First-principles data

crystal & system & method & remark & average ΔE of reaction over the coverage range from zero to the present coverage [eV] \\
\hline
initially bare Si(100), with buckled dimers (p(2×2)), after adsorbing 5.1 H per nm² & reaction H(g) → H(surface), 1.18 nm² cell & HSE06//r²SCAN+rVV10 & r2SCAN+rVV10 missed its lab check on metals & -3.34 \\
rearranged form of bare monoclinic HfO2(001), after replacing 11.4 O per nm² by S & reaction O(surface) + 1/2 S2(g) → S(surface) + 1/2 O2(g), surface unit cell of 1.05 nm² & r²SCAN+rVV10 & not checked against measurements; a rebuilt layer, which a real surface needn't reach & 2.05 \\